Calculated properties

| compound | space group | case | method | remark | substitution energy [eV] |
|---|---|---|---|---|---|
| TaMoSe4 | P-6m2 | Se-site S (next to 3 Mo), site fraction 1/16 | GGA-PBE | doubtful: it includes the strain energy of another functional's geometry | -0.3 |
| TiNbCN | R3m | Ti-site Mn, site fraction 1/7 | SevenNet-0 (machine-learned potential) | - | 3.1 |
| Al2NP | P3m1 | P-site Se, site fraction 1/9 | WC | doubtful: it includes the strain energy of another functional's geometry | 0.1 |
| HfTiC2 | R-3m | C-site P, site fraction 1/14 | GGA-PBE | - | 0.5 |
| Mg2BeCd2Te5 | Cm | As substituting for Te (site 3 of 5), 1 in 15 | LAK | doubtful: it includes the strain energy of another functional's geometry | 1.8 |
| Cd2Mn3Te5 | Cm | Te-site Sb (site 4 of 5), site fraction 1/15 | r2SCAN meta-GGA | not the ground state; doubtful: it includes the strain energy of another functional's geometry | 1.5 |
| WMoS3Te | P3m1 | Te-site Sb, site fraction 1/4 | vdW-DF | doubtful: it includes the strain energy of another functional's geometry | 0.8 |
| TaNb2CN2 | C2 | C-site O, biaxially strained by +2.4% in the ordered crystal's own (100) plane, 1 out of 4 | GGA-PBEsol | doubtful: it includes the strain energy of another functional's geometry | -3.6 |
| IrCo3Si4 | R3 | Ir-site Fe, site fraction 1/4 | PET-OMat-S (machine-learned potential) | - | 0.0 |
| Pt8In2As | P4/mmm | Sn substituting for In, 1 in 8 | PET-MAD-S 1.6 (machine-learned potential) | - | 0.3 |
| Cu4InGa3O8 | P2/m | Sn substituting for Ga (site 1 of 3), 1 in 6 | GGA-PBEsol | - | 1.8 |
| Sc5In2N7 | Immm | Sn substituting for In, 1 in 4 | PET-OMat-S (machine-learned potential) | - | 0.5 |
| beta-gallium(II) sulfide | - | S-site P, site fraction 1/16 | r2SCAN+D3(BJ) | - | 2.1 |
| W3MoO12 | Amm2 | O-site F (site 1 of 5), site fraction 1/24 | GGA-PBE | - | -1.0 |
| CdZnSiO4 | I212121 | Al substituting for Si, 1 in 4 | GGA-PBEsol | - | 2.5 |
| Li2CdGeSe4 | I-42m | In substituting for Cd, 1 in 5 | r2SCAN meta-GGA | doubtful | 0.8 |
| Sn4S7Se | P1 | S-site Te (site 4 of 7), site fraction 1/14 | revPBE+D3(BJ) | doubtful: it includes the strain energy of another functional's geometry | 0.9 |
| Hg3S2Te | P3m1 | Hg-site Mn (next to 3 S and 1 Te), site fraction 1/12 | PET-OMat-S+D3(BJ) (machine-learned potential) | - | -0.6 |
| Hf2MoSiC4 | P3m1 | Hf-site Ta (site 1 of 2), site fraction 1/8 | r2SCAN meta-GGA | doubtful: it includes the strain energy of another functional's geometry | 0.6 |
| Ba3Zr2HfO9 | P-3m1 | Ba-site Sr (site 2 of 2), site fraction 1/6 | GGA-PBE | - | 0.2 |
| Y2Pt2BiSb | R3m | Te substituting for Sb, 1 in 4 | PET-MAD-S 1.6 (machine-learned potential) | - | 0.1 |
| HfTi3C3N | R3m | Ti-site Nb (site 2 of 3), site fraction 1/12 | MACE-MPA-0 (machine-learned potential) | - | 0.4 |
| BaSrTi2O6 | Amm2 | F substituting for O (site 1 of 4), 1 in 18 | GGA-PBEsol | - | -0.6 |
| Rb2MnS2 | Ibam | Mn-site Au, site fraction 1/6 | GGA-PBE | not the ground state | 0.8 |